First-principles data

## GeSiSe3 (space group C2/m, monoclinic), (0 0 1) surface plane
DD-RSH-CAM, as a correction to r2SCAN+rVV10 results
EA (DD-RSH-CAM): 3.96 eV
ionisation energy of the most stable surface (DD-RSH-CAM): 5.55 eV

## Pb2CdTeO6 (space group C2/c, monoclinic), (1 0 0) surface plane
DD-RSH-CAM, as a correction to r2SCAN results
remark: about 0.5 eV more on a face of like energy
EA (DD-RSH-CAM): 2.43 eV
ionisation energy of the most stable surface (DD-RSH-CAM): 6.53 eV

## Ca3In2O6 (space group I4/mmm, tetragonal), (1 0 1) surface plane
DD-RSH-CAM, as a correction to r2SCAN results
remark: the crystal distorts in a learned potential
EA (DD-RSH-CAM): 2.06 eV
ionisation energy of the most stable surface (DD-RSH-CAM): 5.66 eV

## strontium thiocyanate (space group C2/c, monoclinic), (1 0 0) surface plane
DD-RSH-CAM, as a correction to r2SCAN results
EA (DD-RSH-CAM): 1.55 eV
ionisation energy of the most stable surface (DD-RSH-CAM): 8.13 eV

## Na2SiTeO6 (space group R3, rhombohedral), (0001) surface plane
DD-RSH-CAM, as a correction to r2SCAN results
EA (DD-RSH-CAM): -0.53 eV
ionisation energy of the most stable surface (DD-RSH-CAM): 7.05 eV

## GaAlSb2 (space group R3m, rhombohedral), (11-20) surface plane
DD-RSH-CAM, as a correction to r2SCAN results
EA (DD-RSH-CAM): 3.87 eV
ionisation energy of the most stable surface (DD-RSH-CAM): 4.98 eV

## BaPo (space group Fm-3m), (100) surface
DD-RSH-CAM, as a correction to r2SCAN results
EA (DD-RSH-CAM): 2.37 eV
ionisation energy of the most stable surface (DD-RSH-CAM): 4.81 eV

## tetraindium tritelluride (space group Pnnm, orthorhombic), (0 1 0) surface plane
DD-RSH-CAM, as a correction to r2SCAN results
EA (DD-RSH-CAM): 4.00 eV
ionisation energy of the most stable surface (DD-RSH-CAM): 4.61 eV

## MgAl2SiN4 (space group I-42m, tetragonal), (1 1 0) surface plane
DD-RSH-CAM, as a correction to r2SCAN results
remark: from the mean of two faces 0.8 eV apart
EA (DD-RSH-CAM): 1.73 eV
ionisation energy of the most stable surface (DD-RSH-CAM): 7.22 eV

## AgMg2GaSe4 (space group I-42m, tetragonal), (1 1 0) surface plane
DD-RSH-CAM, as a correction to r2SCAN results
EA (DD-RSH-CAM): 3.79 eV
ionisation energy of the most stable surface (DD-RSH-CAM): 6.97 eV

## GaAl3N4 (space group Pm, monoclinic), (0 0 1) surface plane
DD-RSH-CAM, as a correction to r2SCAN results
EA (DD-RSH-CAM): 1.45 eV
ionisation energy of the most stable surface (DD-RSH-CAM): 7.17 eV

## InSbO3 (space group R-3, rhombohedral), (0001) surface plane
DD-RSH-CAM, as a correction to r2SCAN+rVV10 results
EA (DD-RSH-CAM): 2.88 eV
ionisation energy of the most stable surface (DD-RSH-CAM): 4.75 eV